Calculated properties

interstitial O near the interface of SiO2 on the polar faces of 4H-SiC, 0.6 Å into the amorphous SiO2 from interface 2, the C face, (000-1), of 4H-SiC against SiO2, bonded to 1 C + 2 Si at charge +2, bonded to 2 Si at charge -2 / hybrid DFT (HSE06) (remark: one site in one model; its depth differs with its charge) / total spin magnetization in charge state +2: 0.00 μB / d(O–C), shortest bond of the O atom, q = +2: 1.319 Å / IAO charge on the oxygen atom (q = +2): -0.51 e